The (0 1 0) facet of Ge2N2O in No. 36 (8.7 Å thick) was studied in DFT (LDA) (remark: doubtful: it includes the strain energy of another functional's geometry), where its surface energy equals 1.78 J/m².

The (1 0 0) facet of TiPdSi2 in No. 31 (5.9 Å thick) was studied in DFT (PBE) (remark: doubtful: it includes the strain energy of another functional's geometry), where its surface energy equals 1.13 J/m².

Within PET-OMat-S (machine-learned potential), FePd in R-3m is found to have a G_Hill of 62.03 GPa, an E_VRH of 164.6 GPa, an elastic modulus C11 of 241.2 GPa, an elastic modulus C12 of 122.0 GPa, an elastic modulus C13 of 97.70 GPa and an elastic modulus C33 of 311.4 GPa.

Within DFT (r2SCAN), the neutral point defect V_Al (site 2 of 3) in Al5BN6 in No. 146 (48 atoms/cell) is found to have a M_tot per cell of 3 μ_B and a largest local magnetic moment (spin contribution) of 0.502 μ_B.

Within DFT (r2SCAN), Zr4Ti4N5 in No. 115 is found to have an a-axis lattice constant of 4.417 angstrom and a unit-cell edge length c of 9.042 angstrom.

The (0 1 0) facet of In2AlP3 in No. 44 (12.2 Å thick) was studied in HSE06@PBE, where its calculated energy band gap equals 1.92 eV.

Within DFT (PBEsol), NiFe in No. 166 is found to have an average DOS within approximately ±0.4 eV of the Fermi level of 1.018 states/eV per atom, a spin polarization around the Fermi energy of -45.26 % and a largest local magnetic moment (spin contribution) of 2.501 μ_B. Measurements on Fe0.5Ni0.5 (alloy, Fm-3m) find an ordered moment of 2.6 μB (for Fe, neutron diffraction and magnetometry).

Within DFT (PBE), the neutral point defect V_Nb in BaSrNb2O6 in No. 225 (30 atoms/cell) is found to have an average DOS within approximately ±0.4 eV of the Fermi level of 0.075 states/eV per atom.

Within DFT (PBEsol), the (11-20) facet of ilmenite CdSnO3 (8.2 Å thick) is found to have a surface energy of 1.15 J/m².

Within DFT (PBEsol), the (0 1 0) facet of TiWSi4 in No. 38 (8.4 Å thick) is found to have an average DOS within approximately ±0.2 eV of the Fermi level of 0.607 states/eV per atom.

An atomically thin sheet of Nb3S3Te2Se was studied in DFT (PBEsol), where its E_f equals -0.83 eV per atom.

The point defect Ag_Hg (site 1 of 4) in Hg4Se3Te in No. 156 (1/16 substitution) was studied in WC (remark: doubtful: the moment doesn't fit the electron count, so bands are partly filled on this k-mesh), where its M_tot per cell equals 0.573 μ_B and its largest local magnetic moment (spin contribution) equals 0.109 μ_B.

Within DFT (r2SCAN), the (11-20) facet of CdZnTe2 in No. 156 (11.0 Å thick) is found to have a surface energy of 0.22 J/m².

Within DFT (LDA), the (0 1 0) facet of NbVO5 in No. 8 (7.5 Å thick) is found to have a calculated energy band gap of 1.92 eV.

Within DFT (PBEsol), the point defect Ca_Ba in tetragonal BaNi2P4 (1/4 substitution) is found to have an a-axis lattice constant of 6.525 angstrom, a unit-cell edge length c of 5.594 angstrom, a ⟨d⟩ from the doped site to its 24 NNs of 3.466 angstrom and a relative change in volume per atom of -1.425 %.

CsRbSnClI5 in No. 44 was studied in DFT (r2SCAN) (remark: doubtful: the cell and its end members may not have kept one structure), where its E_mix (ref. Cs2SnClI5 and Rb2SnClI5, both I4mm) equals 0.685 meV/atom.